{"formula": "gas-phase reaction Al(OMe)3 + HF → AlF(OMe)2 + MeOH", "xc": "ωB97M(2)//PBE0-D3(BJ)", "remark": "not checked against measurements", "molar enthalpy of reaction, Δ_rH_m, at 298 K [kJ/mol]": -46.5}
{"formula": "gas-phase reaction TeH(tBu) → TeH2 + Me2C=CH2", "xc": "r2SCAN-D4//PBE0-D3(BJ)", "remark": "not checked against measurements", "molar enthalpy of reaction, Δ_rH_m, at 298 K [kJ/mol]": 79.0}
{"formula": "gas-phase reaction Al(N(CH3)2)2Br → Al(N(CH3)2)(CH3N)Br + CH3", "xc": "r2SCAN+rVV10//PBE0-D3(BJ)", "remark": "not checked against measurements", "298 K enthalpy of reaction [kJ/mol]": 328.4}
{"formula": "gas-phase reaction Ru(MeCp)2 → Ru(cyclo[C(CH2)CHCHCHCH])(MeCp) + H", "xc": "CCSD(T)//PBE0-D3(BJ)", "remark": "not checked against measurements", "298 K enthalpy of reaction [kJ/mol]": 385.9}